Crystal	Space group	Case	Theory	Remark	Result
intermetallic Pd9Cu2Zn	P4/mmm	Al incorporated on the Zn sublattice (Al_Zn), 1 in 4	HSE06	-	N(E) within ~0.4 eV of EF 0.656 states/eV per atom
AlB2-type yttrium disilicide	-	Na incorporated on the Si sublattice (Na_Si), 6.25% Na	HSE06	doubtful	N(E) within ~0.4 eV of EF 0.423 states/eV per atom
CaCo2SiP	I4mm	neutral Co on the Si site (Co_Si), 25-atom cell	vdW-DF-cx	-	N(E) within ~0.4 eV of EF 0.686 states/eV per atom
In2GaAlN2P2	P1	-	LDA	-	N(E) within ~0.4 eV of EF 0.060 states/eV per atom
intermetallic MgCo	Fd-3m	neutral vacant Mg site (Va_Mg), 24-atom cell	r2SCAN	doubtful: the cells may differ in a second way, such as a distortion that only some of them made, so their differences needn't come from the stated change	N(E) within ~0.4 eV of EF 0.634 states/eV per atom; spin polarization around the Fermi energy -44.33 %
Hf3Zr5N8	P-1	O substituting for N (site 2 of 4), 1 in 16	PBEsol	-	N(E) within ~0.4 eV of EF 0.309 states/eV per atom
TaW3S5Se3	P3m1	Nb incorporated on the W sublattice (Nb_W) (site 1 of 3), 1 in 9	HSE06+D3(BJ)	-	N(E) within ~0.4 eV of EF 0.205 states/eV per atom
intermetallic PtAu2Zn	P4mm	Al incorporated on the Zn sublattice (Al_Zn), 12.5% Al	r2SCAN	-	N(E) within ~0.4 eV of EF 0.295 states/eV per atom
WMo2CrN4 (tungsten molybdenum chromium nitride)	P-6m2	-	r2SCAN	-	N(E) within ~0.4 eV of EF 0.521 states/eV per atom
ScTiPd2	P4/mmm	neutral Ti-on-Sc antisite, 32-atom cell	PBEsol	-	N(E) within ~0.4 eV of EF 1.198 states/eV per atom
Na3HgF6	R3	neutral Na vacancy (site 2 of 3), 30-atom cell	PBEsol	doubtful: the average over energy may be far from the value at the Fermi level itself, and can even change the other way	N(E) within ~0.4 eV of EF 0.572 states/eV per atom
intermetallic CoCuAl4	P3m1	neutral vacant Co site (Va_Co), 24-atom cell	vdW-DF-C09	-	N(E) within ~0.4 eV of EF 0.466 states/eV per atom; net spin magnetization integrated over the cell 0.000 μB; maximum site-projected spin moment 0.000 μB